DFT results

With r2SCAN+rVV10, we obtain for MoNbInO₇ (010) (space group Pca2₁, No. 29) an ionisation energy I at the semilocal level of 8.98 eV and a semi-local DFT electron affinity (EA) of 6.24 eV.
Calculations on BaKSb (110) (space group F-43m, No. 216) with r2SCAN+rVV10 (remark: a learned potential puts a cut that couldn't be used 0.05 J/m² lower) yield an ionisation energy I at the semilocal level of 3.44 eV and a semi-local DFT electron affinity (EA) of 1.90 eV.
With r2SCAN+rVV10, we obtain for GaLiCs₂As₂ (010) (space group Ibam, No. 72) an ionisation energy I at the semilocal level of 1.61 eV and a semi-local DFT electron affinity (EA) of 0.23 eV.
Calculations on scheelite HoAsO₄ (001) with r2SCAN+rVV10 (remark: 4f levels left out) yield an ionisation energy I at the semilocal level of 7.93 eV and a semi-local DFT electron affinity (EA) of 3.09 eV.